{"formula": "clean Pd(111)", "case": "ordered monolayer of the amine C18H39N (R-NH2 → RNH2*, R = octadecyl), coverage 3.81 molecules nm⁻², 1 per surface cell", "xc": "rev-vdW-DF2", "remark": "this kind of calculation missed its lab check; r2SCAN+rVV10's magnetism here may be an artefact; such tilts were far too large", "polar angle of the tail axis measured from the substrate normal [degrees]": 48}
{"formula": "clean Ir(111)", "case": "ordered monolayer of the thiol C11H25NS (R-SH → RS* + ½ H2, R = 11-aminoundecyl), coverage 3.93 molecules nm⁻², 1 per surface cell", "xc": "rev-vdW-DF2", "remark": "this kind of calculation missed its lab check; such tilts were far too large", "polar angle of the tail axis measured from the substrate normal [degrees]": 47}
{"formula": "bare tetragonal SrTiO3(001), SrO-ended", "case": "ordered monolayer of the amine C10H6F17N (R-NH2 → RNH2*, R = 1H,1H,2H,2H-perfluorodecyl), coverage 3.3 molecules nm⁻², 1 per surface cell", "xc": "rev-vdW-DF2", "remark": "this kind of calculation missed its lab check; such tilts were far too large", "polar angle of the tail axis measured from the substrate normal [degrees]": 39}
{"formula": "clean rutile TiO2(110)", "case": "ordered monolayer of the amine C4H11N (R-NH2 → RNH2*, R = butyl), coverage 2.61 molecules nm⁻², 1 per surface cell", "xc": "rev-vdW-DF2", "remark": "this kind of calculation missed its lab check; sensitive to the slab's thickness; such tilts were far too large", "polar angle of the tail axis measured from the substrate normal [degrees]": 70}
{"formula": "bare Re(0001)", "case": "ordered monolayer of the amine C8H19N (R-NH2 → RNH2*, R = octyl), 3.81 molecules per nm², 1 per cell", "xc": "rev-vdW-DF2", "remark": "this kind of calculation missed its lab check; such tilts were far too large", "polar angle of the tail axis measured from the substrate normal [degrees]": 49}
{"formula": "bare GaN(10-10)", "case": "ordered monolayer of the phosphonic acid C11H23O3P (R-PO(OH)2 → RPO3H* + H*, R = undec-10-enyl, H* on a surface anion), 3.04 molecules per nm², 1 per cell", "xc": "rev-vdW-DF2", "remark": "this kind of calculation missed its lab check; such tilts were far too large; protons moved, so the layer isn't quite the equation's product", "polar angle of the tail axis measured from the substrate normal [degrees]": 58}